With LAK, we obtain for KMg2Cd2As3 [R-3m] a theoretical bandgap of 0.93 eV.
Calculations on ordered FeSi<sub>0.5</sub>Ge<sub>0.5</sub> [P4/mmm] with vdW-DF3-opt1 yield a bulk modulus of 229 GPa.
With DFT-LDA, we obtain for Sc4InGa [Amm2] a mean density of states in a window of roughly ±0.4 eV centred on E<sub>F</sub> of 1.209 states/eV per atom.
With B3PW91, we obtain for Cs2SiCl6 [Fm-3m] a theoretical bandgap of 5.18 eV.
With GGA-PBEsol, we obtain for BaIrCuZn intermetallic [R3m] a Debye temperature (elastic) of 206.9 K.
Calculations on MnRh<sub>2</sub>Ga intermetallic [Fm-3m] (+0.75% axial strain in the [001] direction) with GGA-PBEsol yield a minimum optical phonon frequency ω<sub>min</sub> at the Γ point (imaginary modes negative) of 184.9 cm^-1.
With DD-RSH-CAM+SOC, we obtain for the sodium scandium ruthenium hydride NaScRuH<sub>6</sub> [F-43m] (cell parameters taken from NaYRuH<sub>6</sub>) a theoretical minimum direct band gap of 4.441 eV.
With HSE06+D3(BJ), we obtain for RuNO<sub>2</sub>F<sub>6</sub> [Cmmm] a theoretical bandgap of 3.64 eV.
Calculations on the lithium potassium bismuth chloride LiK<sub>2</sub>BiCl<sub>6</sub> [R3] (cell parameters taken from LiAg<sub>2</sub>BiCl<sub>6</sub>) with HLE16 yield a relative permittivity ε<sub>r</sub> (electronic contribution, averaged over directions) of 2.824, a n<sub>avg</sub> (long-wavelength limit, mean over directions) of 1.681 and a birefringence n<sub>∥</sub> − n<sub>⊥</sub> relative to the optic axis of 0.009.
With HSE06 hybrid DFT, we obtain for Ge3Si5 [R3m] (-0.8% uniaxial strain along [0001]) an atomic volume of 21.0 A^3/atom.
Calculations on GeInSbSe [P3m1] (cell parameters taken from GeGaSbSe) with rVV10 yield a minimum optical phonon frequency ω<sub>min</sub> at the Γ point (imaginary modes negative) of 39.59 cm^-1.
Calculations on BaLaNO [R3m] (+1.5% biaxial strain parallel to (10-10), zero out-of-plane strain) with ωB97X yield a theoretical minimum direct band gap of 6.788 eV.
Calculations on the sodium radium phosphide Na<sub>4</sub>RaP<sub>2</sub> [R-3m] with GGA-PBEsol yield a CBM effective mass of 0.10 m0.
Calculations on the scandium silver telluride ScAgTe<sub>2</sub> [P-42<sub>1</sub>m] with HSE06 hybrid DFT yield a theoretical minimum direct band gap of 1.080 eV.
Calculations on the beryllium zinc selenide BeZnSe<sub>2</sub> [P-4m2] (-2% axial strain in the [001] direction) with B1WC yield a theoretical minimum direct band gap of 3.421 eV.
With r2SCAN+SOC, we obtain for gadolinium disilicate [C2/m] (biaxially strained by +0.75% in the (100) plane) a total magnetic moment per atom of 1.27 μB/atom.